First-principles data

Within r²SCAN+rVV10, tetragonal CuPN₂ (100) with an orthorhombic GeSe (100) overlayer is found to have a shortest nearest-neighbor distance across the interface of 1.85 Å and an interfacial dipole shift of -1.20 eV.